Calculated properties

Within r2SCAN+U, BiCoRuO6 (P312, no. 149) is found to have an elastic shear modulus of 73.9 GPa, a Young's modulus E of 187 GPa, a ν of 0.27, a ρ_calc of 7.39 g/cc, a hydrostatic bulk modulus of 126 GPa and a universal anisotropy of 0.59. Mg6AuIn2 (P-62m, no. 189) was studied in DFT (r2SCAN), where its elastic shear modulus equals 24.3 GPa, its Young's modulus E equals 62.9 GPa, its ν equals 0.29, its ρ_calc equals 4.91 g/cc, its hydrostatic bulk modulus equals 49.5 GPa and its universal anisotropy equals 0.56. Within r2SCAN+U, TiVMo2O6 (R3, no. 146) is found to have an elastic shear modulus of 75.4 GPa, a Young's modulus E of 200 GPa, a ν of 0.33, a ρ_calc of 5.69 g/cc, a hydrostatic bulk modulus of 194 GPa and a universal anisotropy of 0.43. Experiment gives CuCl (F-43m) a shear modulus of 8.9 GPa, a Young's modulus of 24.8 GPa, a Poisson's ratio of 0.396 (zincblende, Hill average from single-crystal stiffnesses, ultrasonic pulse), a density of 4.14 g/cm³ (nantokite, measured specific gravity) and a bulk modulus of 39.3 GPa (sphalerite). Within DFT (r2SCAN), zinc blende copper monochloride (F-43m, no. 216) is found to have an elastic shear modulus of 9.3 GPa, a Young's modulus E of 26.3 GPa, a ν of 0.42, a ρ_calc of 4.28 g/cc, a hydrostatic bulk modulus of 56.9 GPa and a universal anisotropy of 1.1. Y2RhSb (P21/m, no. 11) was studied in DFT (r2SCAN), where its elastic shear modulus equals 36.8 GPa, its Young's modulus E equals 96.1 GPa, its ν equals 0.31, its ρ_calc equals 6.80 g/cc, its hydrostatic bulk modulus equals 81.3 GPa and its universal anisotropy equals 1.1. Within r2SCAN+rVV10, Ba4OBr6 (P63mc, no. 186) is found to have an elastic shear modulus of 12.5 GPa, a Young's modulus E of 33.0 GPa, a ν of 0.32, a ρ_calc of 4.78 g/cc, a hydrostatic bulk modulus of 30.7 GPa and a universal anisotropy of 0.07. Within r2SCAN+rVV10, AlPTe4 (P-42c, no. 112) is found to have an elastic shear modulus of 7.7 GPa, a Young's modulus E of 20.4 GPa, a ν of 0.31, a ρ_calc of 4.53 g/cc, a hydrostatic bulk modulus of 18.1 GPa and a universal anisotropy of 4.7. As measured, RuAsTe (P21/c) has a density of 8.58 g/cm³ (arsenopyrite type, 298 K, X-ray density). Within DFT (r2SCAN), RuAsTe (P21/c, no. 14) is found to have an elastic shear modulus of 88.6 GPa, a Young's modulus E of 217 GPa, a ν of 0.22, a ρ_calc of 8.44 g/cc, a hydrostatic bulk modulus of 130 GPa and a universal anisotropy of 0.40. Within DFT (r2SCAN), Ca3LaPt8 (R3m, no. 160) is found to have an elastic shear modulus of 61.8 GPa, a Young's modulus E of 163 GPa, a ν of 0.32, a ρ_calc of 13.2 g/cc, a hydrostatic bulk modulus of 149 GPa and a universal anisotropy of 0.27. Within r2SCAN+rVV10, Ca2SnS (R-3m, no. 166) is found to have an elastic shear modulus of 30.1 GPa, a Young's modulus E of 74.7 GPa, a ν of 0.24, a ρ_calc of 3.58 g/cc, a hydrostatic bulk modulus of 47.7 GPa and a universal anisotropy of 1.4. Within DFT (r2SCAN), Sc3RuPd2 (P4/mmm, no. 123) is found to have an elastic shear modulus of 43.1 GPa, a Young's modulus E of 116 GPa, a ν of 0.35, a ρ_calc of 7.19 g/cc, a hydrostatic bulk modulus of 128 GPa and a universal anisotropy of 0.89. Sc3Hf2ZrN6 (C2/m, no. 12) was studied in DFT (r2SCAN), where its elastic shear modulus equals 181 GPa, its Young's modulus E equals 434 GPa, its ν equals 0.20, its ρ_calc equals 7.99 g/cc, its hydrostatic bulk modulus equals 241 GPa and its universal anisotropy equals 0.02. Within DFT (r2SCAN), Rh5PtGa6 (Immm, no. 71) is found to have an elastic shear modulus of 68.9 GPa, a Young's modulus E of 186 GPa, a ν of 0.35, a ρ_calc of 11.3 g/cc, a hydrostatic bulk modulus of 206 GPa and a universal anisotropy of 0.79. ZrMn4Al8 (I4/mmm, no. 139) was studied in DFT (r2SCAN), where its elastic shear modulus equals 81.6 GPa, its Young's modulus E equals 197 GPa, its ν equals 0.20, its ρ_calc equals 4.51 g/cc, its hydrostatic bulk modulus equals 111 GPa and its universal anisotropy equals 0.16. NdCoSi2 (Cmcm, no. 63) was studied in DFT (r2SCAN), where its elastic shear modulus equals 67.0 GPa, its Young's modulus E equals 171 GPa, its ν equals 0.27, its ρ_calc equals 6.29 g/cc, its hydrostatic bulk modulus equals 125 GPa and its universal anisotropy equals 0.17. Within DFT (r2SCAN), V2Pd3 (I4/mmm, no. 139) is found to have an elastic shear modulus of 69.2 GPa, a Young's modulus E of 181 GPa, a ν of 0.31, a ρ_calc of 9.62 g/cc, a hydrostatic bulk modulus of 156 GPa and a universal anisotropy of 1.6. Within DFT (r2SCAN), Ga4NbO8 (C2/m, no. 12) is found to have an elastic shear modulus of 73.6 GPa, a Young's modulus E of 192 GPa, a ν of 0.31, a ρ_calc of 5.56 g/cc, a hydrostatic bulk modulus of 156 GPa and a universal anisotropy of 0.70. Zr2CuGa3 (Cm, no. 8) was studied in DFT (r2SCAN), where its elastic shear modulus equals 75.7 GPa, its Young's modulus E equals 190 GPa, its ν equals 0.25, its ρ_calc equals 7.49 g/cc, its hydrostatic bulk modulus equals 128 GPa and its universal anisotropy equals 0.60. Within DFT (r2SCAN), Nb2Ga3Al3 (P-4m2, no. 115) is found to have an elastic shear modulus of 107 GPa, a Young's modulus E of 256 GPa, a ν of 0.19, a ρ_calc of 6.34 g/cc, a hydrostatic bulk modulus of 137 GPa and a universal anisotropy of 0.10. Within DFT (r2SCAN), ScPt2Ag (P4/mmm) is found to have an elastic shear modulus of 72.1 GPa, a Young's modulus E of 190 GPa, a ν of 0.32, a ρ_calc of 13.8 g/cc, a hydrostatic bulk modulus of 175 GPa and a universal anisotropy of 0.30. lanthanum copper oxyselenide (P4/nmm, no. 129) was studied in DFT (r2SCAN), where its elastic shear modulus equals 33.4 GPa, its Young's modulus E equals 88.2 GPa, its ν equals 0.32, its ρ_calc equals 6.81 g/cc, its hydrostatic bulk modulus equals 80.5 GPa and its universal anisotropy equals 0.95. Zr4Ru5Al (P4/mmm) was studied in DFT (r2SCAN), where its elastic shear modulus equals 92.5 GPa, its Young's modulus E equals 240 GPa, its ν equals 0.30, its ρ_calc equals 9.00 g/cc, its hydrostatic bulk modulus equals 195 GPa and its universal anisotropy equals 0.43. Experiment gives Sc2S3 (orthorhombic, Fddd) a density of 2.91 g/cm³ (298 K). Within DFT (r2SCAN), discandium trisulfide (P-1, no. 2) is found to have an elastic shear modulus of 41.5 GPa, a Young's modulus E of 102 GPa, a ν of 0.23, a ρ_calc of 2.88 g/cc, a hydrostatic bulk modulus of 63.7 GPa and a universal anisotropy of 0.05. BaMg4Ag2 (R-3m, no. 166) was studied in DFT (r2SCAN), where its elastic shear modulus equals 15.6 GPa, its Young's modulus E equals 41.0 GPa, its ν equals 0.31, its ρ_calc equals 4.09 g/cc, its hydrostatic bulk modulus equals 35.5 GPa and its universal anisotropy equals 1.6.